DFT results

Task: estimate the r2SCAN on HSE06 geometries result for the carbon–antimony complex (C(i)–Sb(Si)) in c-Si (charge 0, spin 1/2, about Cs symmetry, nucleus: C with 3 Si at 1.77 to 1.80 Å, part of the defect, 1.77 Å from the atom with the most spin).
Answer: spin density integrated over the atom's Voronoi cell 0.014 electrons

Q: What does DD-PBE0 on HSE06 geometries give for Mg on Si's site next to O on N's site in beta-Si3N4 (space group P63/m) (charge 0, spin 1/2, on the N site with 3 Si at a mean 1.74 Å, about C1 symmetry, nucleus: Si with 4 N at 1.72 to 1.74 Å, 1.74 Å from the atom with the most spin, the higher in isotropic coupling's size of 2 such)?
A: The spin density integrated over the atom's Voronoi cell is 0.002 electrons.

Q: What does DD-PBE0 on HSE06 geometries give for a phosphorus self-interstitial (P(i)) in 3C-GaP (charge 0, spin 1/2, about Cs symmetry, nucleus: P with 1 P at 2.10 Å and 3 Ga at 2.31 to 2.41 Å, 2.1 Å from the atom with the most spin)?
A: The spin density integrated over the atom's Voronoi cell is 0.134 electrons.

Task: estimate the DFT-HSE06 result for N on O's site next to interstitial H in bixbyite In2O3 (space group Ia-3) (charge +1, spin 1/2, about C1 symmetry, nucleus: In with 5 O at 2.14 to 2.32 Å and 1 N at 2.15 Å, 2.15 Å from the atom with the most spin) (remark: this charge is never the stable one).
Answer: spin density integrated over the atom's Voronoi cell -0.005 electrons, local s-channel spin population (PAW-sphere projection) -0.008 electrons, local p-channel spin population (PAW-sphere projection) -0.006 electrons and d-orbital spin population in the atom's PAW sphere 0.002 electrons

Q: What does DD-PBE0 on HSE06 geometries give for boron in an interstitial position (B(i)) in alpha-quartz SiO2 (space group P3221) (charge +2, spin 1/2, about C1 symmetry, nucleus: Si with 4 O at 1.56 to 1.71 Å and 1 B at 2.33 Å, 2.33 Å from the atom with the most spin) (remark: this charge is never the stable one)?
A: The spin density integrated over the atom's Voronoi cell is 0.003 electrons.

Task: estimate the r2SCAN on HSE06 geometries result for the vacancy–vacancy complex (V(Si)–V(N)) in sinoite (Si2N2O) (charge 0, spin 1/2, about C1 symmetry, nucleus: Si with 2 O at 1.64 to 1.66 Å and 2 N at 1.76 to 1.80 Å, part of the defect, 3.3 Å from the atom with the most spin).
Answer: spin density integrated over the atom's Voronoi cell -0.001 electrons

Task: estimate the r2SCAN on HSE06 geometries result for a vacancy of O next to interstitial H in monoclinic HfO2 (space group P21/c) (charge -2, spin 1/2, on the O site with 4 Hf at a mean 2.20 Å, about C1 symmetry, nucleus: Hf with 1 H at 2.05 Å and 6 O at 2.06 to 2.28 Å, 3.22 Å from the atom with the most spin).
Answer: spin density integrated over the atom's Voronoi cell 0.106 electrons

Task: estimate the r2SCAN on HSE06 geometries result for N on C's site next to interstitial H in 4H-SiC (space group P63mc) (4H polytype, charge +1, spin 1/2, on the quasi-cubic site of C, about Cs symmetry, nucleus: Si with 4 C at 1.87 to 1.89 Å, 2.46 Å from the atom with the most spin) (remark: this charge is never the stable one).
Answer: spin density integrated over the atom's Voronoi cell 0.006 electrons

Q: What does DD-PBE0 on HSE06 geometries give for carbon in an interstitial position (C(i)) in zinc-blende Si0.5Ge0.5 (an ordered alloy, charge +1, spin 1/2, about C2v symmetry, nucleus: Si with 4 Ge at 2.38 to 2.40 Å, 6.94 Å from the atom with the most spin, mean of 4 alike) (remark: sensitive to the k-mesh)?
A: The spin density integrated over the atom's Voronoi cell is 0.002 electrons.

Q: What does DD-PBE0 on HSE06 geometries give for Sb on Ga's site in InGaZnO4 (space group P2/m) (Ga and Zn ordered in rows, charge +1, spin 1/2, about Cs symmetry, nucleus: Ga with 5 O at 1.85 to 2.24 Å, 3.43 Å from the atom with the most spin, mean of 2 alike) (remark: this charge is never the stable one)?
A: The spin density integrated over the atom's Voronoi cell is 0.014 electrons.

Task: estimate the DFT-HSE06 result for the oxygen–oxygen complex (O(i)–O(i)) in ordered Hf0.5Zr0.5O2 (space group Pc) (polar orthorhombic phase, Hf and Zr in alternate (001) planes, charge +1, spin 1/2, about C1 symmetry, nucleus: Hf with 8 O at 2.05 to 2.36 Å, 2.19 Å from the atom with the most spin) (remark: this charge is never the stable one).
Answer: spin density integrated over the atom's Voronoi cell -0.009 electrons, local p-channel spin population (PAW-sphere projection) -0.001 electrons and d-orbital spin population in the atom's PAW sphere -0.008 electrons

Q: What does r2SCAN on HSE06 geometries give for Si on Al's site next to a vacancy of Al in alpha-Al2O3 (space group R-3c) (charge 0, spin 1, about C1 symmetry, nucleus: O with 3 Al at 1.77 to 1.85 Å, 3.11 Å from the atom with the most spin)?
A: The spin density integrated over the atom's Voronoi cell is 0.126 electrons.

Q: What does PBEsol on HSE06 geometries give for oxygen-site nitrogen (N(O)) in cassiterite (SnO2) (charge +3, spin 1, about C1 symmetry, nucleus: Sn with 4 O at 1.92 to 2.07 Å and 1 N at 2.22 Å, 2.22 Å from the atom with the most spin) (remark: this charge is never the stable one)?
A: The spin density integrated over the atom's Voronoi cell is 0.031 electrons.

Task: estimate the r2SCAN on HSE06 geometries result for oxygen-site carbon (C(O)) in wurtzite ZnO (space group P63mc) (charge +1, spin 3/2, about C3v symmetry, nucleus: C with 4 Zn at 2.14 to 2.17 Å, part of the defect and with the most spin) (remark: this charge is never the stable one).
Answer: spin density integrated over the atom's Voronoi cell 1.876 electrons

Task: estimate the r2SCAN on HSE06 geometries result for the hydrogen–vacancy complex (H(i)–V(C)) in cubic diamond (C) (charge -1, spin 1, about C3v symmetry, nucleus: C with 1 H at 1.07 Å and 3 C at 1.51 Å, 2.73 Å from the atom with the most spin).
Answer: spin density integrated over the atom's Voronoi cell -0.006 electrons

Task: estimate the r2SCAN on HSE06 geometries result for a vacancy of La in hexagonal La2O3 (space group P-3m1) (charge 0, spin 1/2, about C1 symmetry, nucleus: La with 7 O at 2.28 to 2.79 Å, 2.63 Å from the atom with the most spin) (remark: a lower, rearranged state exists; the state is in doubt).
Answer: spin density integrated over the atom's Voronoi cell -0.006 electrons